Computed values

We ran DFT (r2SCAN) on a near-interface N dangling bond back-bonded to three Ga atoms in SiO2/GaN(1-100) (0.9 Å into the GaN from interface 2, Fermi level at the VBM of GaN, against H2 molecules) (remark: one site in one model; not checked against measurements) and found that its E_f from the H-passivated site, q = 0 is 2.61 eV and its E_f from the H-passivated site, q = -1 is 3.54 eV.
We ran hybrid DFT (HSE06) on a Si dangling bond (backed by three N) near the interface of SiO2 on Si3N4 (6.8 Å into the amorphous Si3N4 from interface 1, Fermi level at the VBM of amorphous Si3N4, against H2 molecules) (remark: one site in one model; not checked against measurements) and found that its E_f from the H-passivated site, q = +1 is -2.15 eV.
When an O dangling bond (backed by two Hf) near the interface of amorphous HfO2 on monolayer WSe2 (1.5 Å into the amorphous HfO2 from interface 1, Fermi level at the VBM of monolayer WSe2, against H2 molecules) is calculated with HISS (remark: one site in one model; not checked against measurements), the E_f from the H-passivated site, q = -1 is 1.79 eV.
We ran HISS on a Si dangling bond (backed by three O) near the interface of SiO2 on Si(001) under 1.5% biaxial compression (3.3 Å into the amorphous SiO2 from interface 2, Fermi level at the VBM of Si, against H2 molecules) (remark: one site in one model; not checked against measurements) and found that its E_f from the H-passivated site, q = +1 is 1.87 eV, its E_f from the H-passivated site, q = 0 is 2.06 eV and its E_f from the H-passivated site, q = -1 is 3.86 eV.
When a near-interface N dangling bond with mixed back bonds (two Ga, one Al) for Si3N4 on polar-oriented Al0.25Ga0.75N (1.1 Å inside Al0.25Ga0.75N from interface 2 between its (000-1) N face and Si3N4, Fermi level at the Al0.25Ga0.75N valence band maximum, H2 molecule as reference) is calculated with DFT (r2SCAN) (remark: one site in one model; not checked against measurements), the E_f from the H-passivated site, q = 0 is 2.47 eV and the E_f from the H-passivated site, q = -1 is 3.49 eV.
When a threefold-coordinated C atom with one dangling bond and three Si neighbours, near the interface between SiO2 and the polar (0001) and (000-1) faces of 4H-SiC (model no. 2) (0.9 Å into the 4H-SiC from interface 2, the C face, (000-1), of 4H-SiC against SiO2, Fermi level at the VBM of 4H-SiC, against H2 molecules) is calculated with hybrid DFT (HSE06) (remark: one site in one model; not checked against measurements), the E_f from the H-passivated site, q = +1 is 2.51 eV, the E_f from the H-passivated site, q = 0 is 2.26 eV and the E_f from the H-passivated site, q = -1 is 4.03 eV.
When an O dangling bond (backed by three Hf) near the interface of amorphous HfO2 on monolayer WS2 (1.5 Å into the amorphous HfO2 from interface 2, Fermi level at the VBM of monolayer WS2, against H2 molecules) is calculated with HSE06+D3(BJ) (remark: one site in one model; the defect moves or rebonds away from this site; not checked against measurements), the E_f from the H-passivated site, q = +1 is 2.36 eV.
We ran HISS on a Si dangling bond (backed by three Si) near the interface of Al2O3 on Si(001) (0.9 Å into the Si from interface 1, the upper (001) face of Si against Al2O3, Fermi level at the VBM of Si, against H2 molecules) (remark: one site in one model; not checked against measurements) and found that its E_f from the H-passivated site, q = +1 is 0.80 eV, its E_f from the H-passivated site, q = 0 is 0.98 eV and its E_f from the H-passivated site, q = -1 is 1.85 eV.
When an As3≡Ga• dangling bond near the Al2O3/In0.5Ga0.5As(110) interface (0.8 Å into the In0.5Ga0.5As from interface 2, the lower (110) face of In0.5Ga0.5As against Al2O3, Fermi level at the VBM of In0.5Ga0.5As, against H2 molecules) is calculated with hybrid DFT (HSE06) (remark: one site in one model; not checked against measurements), the E_f from the H-passivated site, q = +1 is -0.46 eV, the E_f from the H-passivated site, q = 0 is 0.77 eV and the E_f from the H-passivated site, q = -1 is 2.01 eV.
When an O dangling bond (backed by one Si) near the interface of SiO2 on Si0.75Ge0.25(001) strained to Si (5.4 Å into the amorphous SiO2 from interface 1, Fermi level at the VBM of Si0.75Ge0.25, against H2 molecules) is calculated with hybrid DFT (HSE06) (remark: one site in one model; not checked against measurements), the E_f from the H-passivated site, q = -1 is 2.76 eV.
We ran hybrid DFT (HSE06) on a Si dangling bond with back-bonds to two Si and one Ge near the interface between the HfO2/SiO2 bilayer and Si0.5Ge0.5(001) pseudomorphic to Si (0.6 Å into the Si0.5Ge0.5 from interface 4, the lower (001) face of Si0.5Ge0.5 against SiO2, Fermi level at the VBM of Si0.5Ge0.5, against H2 molecules) (remark: one site in one model; not checked against measurements) and found that its E_f from the H-passivated site, q = +1 is 1.40 eV, its E_f from the H-passivated site, q = 0 is 1.03 eV and its E_f from the H-passivated site, q = -1 is 1.32 eV.
We ran DFT (r2SCAN) on Si dangling bond with mixed Ge/O/Si backbonding near the interface of a HfO2/SiO2 stack on Si0.75Ge0.25(001) pseudomorphic to Si (0.6 Å into the Si0.75Ge0.25 from interface 1, the upper (001) face of Si0.75Ge0.25 against SiO2, Fermi level at the VBM of Si0.75Ge0.25, against H2 molecules) (remark: one site in one model; not checked against measurements) and found that its E_f from the H-passivated site, q = +1 is 1.21 eV, its E_f from the H-passivated site, q = 0 is 1.21 eV and its E_f from the H-passivated site, q = -1 is 2.09 eV.
We ran HISS on a dangling bond on an N atom bonded to three Ga, near Si3N4/polar-GaN interfaces (1.1 Å inside GaN from interface 2 between its (000-1) N face and Si3N4, Fermi level at the GaN valence band maximum, H2 molecule as reference) (remark: one site in one model; not checked against measurements) and found that its E_f from the H-passivated site, q = 0 is 2.67 eV and its E_f from the H-passivated site, q = -1 is 4.48 eV.
When an undercoordinated In with one dangling bond, two bonds to P and one to O near the interface of Al2O3-capped, In-terminated InP(001) (0.3 Å into the InP from interface 2, the lower cation-terminated (001) face of InP against Al2O3, Fermi level at the VBM of InP, against H2 molecules) is calculated with hybrid DFT (HSE06) (remark: one site in one model; the defect moves or rebonds away from this site; not checked against measurements), the E_f from the H-passivated site, q = +1 is -1.25 eV.
We ran hybrid DFT (HSE06) on a Si dangling bond back-bonded to three C atoms near the Al2O3/4H-SiC(0001) interface (0.9 Å into the 4H-SiC from interface 1, the Si face, (0001), of 4H-SiC against Al2O3, Fermi level at the VBM of 4H-SiC, against H2 molecules) (remark: one site in one model; not checked against measurements) and found that its E_f from the H-passivated site, q = +1 is -0.02 eV, its E_f from the H-passivated site, q = 0 is 1.63 eV and its E_f from the H-passivated site, q = -1 is 4.17 eV.
When an O dangling bond (backed by three Hf) near the interface of amorphous HfO2 on monolayer MoS2 (1.5 Å into the amorphous HfO2 from interface 2, Fermi level at the VBM of monolayer MoS2, against H2 molecules) is calculated with r2SCAN+rVV10 (remark: one site in one model; the defect moves or rebonds away from this site; not checked against measurements), the E_f from the H-passivated site, q = +1 is 2.26 eV.